Simulation summary

complexation of [Mg(H2O)6]²⁺ by C10H12N2O8⁴⁻ in aqueous solution, forming [Mg(C10H12N2O8)(H2O)]²⁻ and releasing 5 H2O, ligand, in any protonation state: ethylenediaminetetraacetate by ωB97M-V/SMD//B3LYP-D4 with no outer waters (remark: this method missed its lab check; the method's mean absolute error on like measurements is 9.3 log units) → log10 of the stability constant at 25 °C 34.3, standard-state reaction Gibbs free energy (25 °C) -195.8 kJ/mol
[Sn(C3H4N2)(H2O)3]²⁺ + C3H4N2 ⇌ [Sn(C3H4N2)2(H2O)2]²⁺ + H2O in water, ligand, in any protonation state: imidazole by ωB97M-V/SMD//B3LYP-D4 with no outer waters (remark: this method missed its lab check; the method's mean absolute error on like measurements is 9.3 log units) → log10 of the stability constant at 25 °C 3.4, standard-state reaction Gibbs free energy (25 °C) -19.3 kJ/mol
reaction [In(C6H5N3)(H2O)5]³⁺ + C6H5N3 ⇌ [In(C6H5N3)2(H2O)4]³⁺ + H2O in aqueous solution, ligand, in any protonation state: benzotriazole by r²SCAN-D4/SMD//B3LYP-D4 with no outer waters (remark: the same calculation in ωB97M-V/SMD missed its lab check; the method's mean absolute error on like measurements is 10.1 log units) → log10 of the stability constant at 25 °C 0.9
aqueous equilibrium [Cu(C3H4N2)2]⁺ + C3H4N2 ⇌ [Cu(C3H4N2)3]⁺, ligand, in any protonation state: imidazole by PBE0-D3(BJ)/SMD//B3LYP-D4 with 12 explicit outer waters (remark: the same calculation in ωB97M-V/SMD missed its lab check; the method's mean absolute error on like measurements is 3.3 log units) → log10 of the stability constant at 25 °C 0.9
reaction [Mn(H2O)6]²⁺(aq) + I⁻(aq) ⇌ [MnI(H2O)5]⁺(aq) + H2O by r²SCAN-D4/SMD//B3LYP-D4 with 12 explicit outer waters (remark: the same calculation in ωB97M-V/SMD missed its lab check; the method's mean absolute error on like measurements is 2.9 log units) → log10 of the stability constant at 25 °C -1.3
binding of C7H4O3²⁻ to [Ce(H2O)8]³⁺ in water to give [Ce(C7H4O3)(H2O)6]⁺ and 2 H2O, ligand, in any protonation state: salicylate by LC-ωPBE-D3(BJ)/SMD//B3LYP-D4 with no outer waters (remark: the same calculation in ωB97M-V/SMD missed its lab check; the method's mean absolute error on like measurements is 10.4 log units) → log10 of the stability constant at 25 °C 19.7
binding of C6H4O2²⁻ to [Pb(C6H4O2)(H2O)2] in water to give [Pb(C6H4O2)2]²⁻ and 2 H2O, ligand, in any protonation state: catecholate by ωB97M-V/C-PCM//B3LYP-D4 with no outer waters (remark: the same calculation in ωB97M-V/SMD missed its lab check) → log10 of the stability constant at 25 °C 21.9
formation of [Y(C10H12N2O8)(H2O)2]⁻ and 6 H2O from aqueous [Y(H2O)8]³⁺ and C10H12N2O8⁴⁻, ligand, in any protonation state: ethylenediaminetetraacetate by r²SCAN-D4/SMD//B3LYP-D4 with no outer waters (remark: the same calculation in ωB97M-V/SMD missed its lab check; the method's mean absolute error on like measurements is 10.1 log units) → log10 of the stability constant at 25 °C 47.7
aqueous equilibrium [Ce(C3H2O4)2(H2O)4]⁻ + C3H2O4²⁻ ⇌ [Ce(C3H2O4)3(H2O)2]³⁻ + 2 H2O, ligand, in any protonation state: malonate by r²SCAN-D4/SMD//B3LYP-D4 with no outer waters (remark: the same calculation in ωB97M-V/SMD missed its lab check; the method's mean absolute error on like measurements is 10.1 log units; Ce's f orbital was held fixed, which can move it by several kJ/mol) → log10 of the stability constant at 25 °C 6.1
binding of F⁻ to [HfF4(H2O)4] in water to give [HfF5(H2O)2]⁻ and 2 H2O by DLPNO-CCSD(T)/CBS//B3LYP-D4 plus ωB97M-V/SMD solvation with no outer waters (remark: the same calculation in ωB97M-V/SMD missed its lab check; the method's mean absolute error on like measurements is 9.5 log units) → log10 of the stability constant at 25 °C 22.3
reaction [CeF2(H2O)7]²⁺ + F⁻ ⇌ [CeF3(H2O)5]⁺ + 2 H2O in aqueous solution by r²SCAN-D4/SMD//B3LYP-D4 with no outer waters (remark: the same calculation in ωB97M-V/SMD missed its lab check; the method's mean absolute error on like measurements is 10.1 log units) → log10 of the stability constant at 25 °C 26.0
binding of C2O4²⁻ to [Pt(C2O4)(H2O)2] in water to give [Pt(C2O4)2]²⁻ and 2 H2O, ligand, in any protonation state: oxalate by ωB97M-V/SMD//B3LYP-D4 with no outer waters (remark: this method missed its lab check; the method's mean absolute error on like measurements is 9.3 log units) → log10 of the stability constant at 25 °C 18.2, standard-state reaction Gibbs free energy (25 °C) -104.0 kJ/mol
reaction [Bi(NH2OH)(H2O)7]³⁺ + NH2OH ⇌ [Bi(NH2OH)2(H2O)6]³⁺ + H2O in aqueous solution, ligand, in any protonation state: hydroxylamine by PBE0-D3(BJ)/SMD//B3LYP-D4 with 12 explicit outer waters (remark: the same calculation in ωB97M-V/SMD missed its lab check; the method's mean absolute error on like measurements is 3.3 log units) → log10 of the stability constant at 25 °C 3.3
the aqueous equilibrium [Sn(C6H4O2)(H2O)2] + C6H4O2²⁻ ⇌ [Sn(C6H4O2)2]²⁻ + 2 H2O, ligand, in any protonation state: catecholate by LC-ωPBE-D3(BJ)/SMD//B3LYP-D4 with no outer waters (remark: the same calculation in ωB97M-V/SMD missed its lab check; the method's mean absolute error on like measurements is 10.4 log units) → log10 of the stability constant at 25 °C 20.5
conversion of aqueous [In(C5H7O2)(H2O)4]²⁺ to [In(C5H7O2)2(H2O)2]⁺ with uptake of one C5H7O2⁻ and loss of 2 H2O, ligand, in any protonation state: acetylacetonate by PBE0-D3(BJ)/SMD//B3LYP-D4 with no outer waters (remark: the same calculation in ωB97M-V/SMD missed its lab check; the method's mean absolute error on like measurements is 10.0 log units; a structure keeps a stray imaginary mode) → log10 of the stability constant at 25 °C 17.3
C2O4²⁻ coordination to aqueous [Bi(C2O4)(H2O)6]⁺ forming [Bi(C2O4)2(H2O)4]⁻ with loss of 2 H2O, ligand, in any protonation state: oxalate by r²SCAN-D4/SMD//B3LYP-D4 with 12 explicit outer waters (remark: the same calculation in ωB97M-V/SMD missed its lab check; the method's mean absolute error on like measurements is 2.9 log units) → log10 of the stability constant at 25 °C 4.5
reaction [Hg(H2O)6]²⁺ + Br⁻ ⇌ [HgBr(H2O)4]⁺ + 2 H2O in aqueous solution by DLPNO-CCSD(T)/CBS//B3LYP-D4 plus ωB97M-V/SMD solvation with no outer waters (remark: the same calculation in ωB97M-V/SMD missed its lab check; the method's mean absolute error on like measurements is 9.5 log units) → log10 of the stability constant at 25 °C 22.7
binding of C7H4O3²⁻ to [Fe(H2O)6]³⁺ in water to give [Fe(C7H4O3)(H2O)4]⁺ and 2 H2O, ligand, in any protonation state: salicylate by r²SCAN-D4/SMD//B3LYP-D4 with 12 explicit outer waters (remark: the same calculation in ωB97M-V/SMD missed its lab check; the method's mean absolute error on like measurements is 2.9 log units) → log10 of the stability constant at 25 °C 19.1
binding of C2O4²⁻ to [Mn(C2O4)(H2O)4] in water to give [Mn(C2O4)2(H2O)2]²⁻ and 2 H2O, ligand, in any protonation state: oxalate by ωB97M-V/SMD//B3LYP-D4 with no outer waters (remark: this method missed its lab check; the method's mean absolute error on like measurements is 9.3 log units) → log10 of the stability constant at 25 °C 8.7, standard-state reaction Gibbs free energy (25 °C) -49.7 kJ/mol
conversion of aqueous [Al(C2H4NO2)(H2O)4]²⁺ to [Al(C2H4NO2)2(H2O)2]⁺ with uptake of one C2H4NO2⁻ and loss of 2 H2O, ligand, in any protonation state: glycinate by DLPNO-CCSD(T)/CBS//B3LYP-D4 plus ωB97M-V/SMD solvation with no outer waters (remark: the same calculation in ωB97M-V/SMD missed its lab check; the method's mean absolute error on like measurements is 9.5 log units) → log10 of the stability constant at 25 °C 17.9
displacement of 4 H2O from [Zn(H2O)6]²⁺(aq) by C6H18N4(aq) to form [Zn(C6H18N4)(H2O)2]²⁺(aq), ligand, in any protonation state: triethylenetetramine by ωB97M-V/SMD//B3LYP-D4 with no outer waters (remark: this method missed its lab check; the method's mean absolute error on like measurements is 9.3 log units) → log10 of the stability constant at 25 °C 24.7, standard-state reaction Gibbs free energy (25 °C) -140.9 kJ/mol
ligand exchange reaction [Au(H2O)2]⁺ + Br⁻ → [AuBr(H2O)] + H2O in water by PBE0-D3(BJ)/SMD//B3LYP-D4 with 12 explicit outer waters (remark: the same calculation in ωB97M-V/SMD missed its lab check; the method's mean absolute error on like measurements is 3.3 log units) → log10 of the stability constant at 25 °C 10.4
the aqueous equilibrium [ZnBr(H2O)5]⁺ + Br⁻ ⇌ [ZnBr2(H2O)2] + 3 H2O by ωB97M-V/SMD//B3LYP-D4 with 12 explicit outer waters plus a DLPNO-CCSD(T) correction found without them (remark: the same calculation in ωB97M-V/SMD missed its lab check; the method's mean absolute error on like measurements is 2.3 log units; a structure keeps a stray imaginary mode) → log10 of the stability constant at 25 °C 4.4
ligand substitution [Ce(C2O4)(H2O)6]²⁺ + C2O4²⁻ ⇄ [Ce(C2O4)2(H2O)5]⁰ + H2O in aqueous medium, ligand, in any protonation state: oxalate by ωB97M-V/SMD//B3LYP-D4 with no outer waters (remark: this method missed its lab check; the method's mean absolute error on like measurements is 9.3 log units) → log10 of the stability constant at 25 °C 19.7, standard-state reaction Gibbs free energy (25 °C) -112.3 kJ/mol